DFT results

ωB97M-V//ωB97X-D3(BJ) predicts that gaseous Ni(OH)(dmamp) (name: (1-dimethylamino-2-methyl-2-propoxo)(hydroxo)nickel) (remark: not checked against measurements) has an adiabatic ionization potential of 8.07 eV, a VEA of 0.23 eV, an adiabatic electron affinity of 0.62 eV and a first VDE of the corresponding monoanion of 1.06 eV.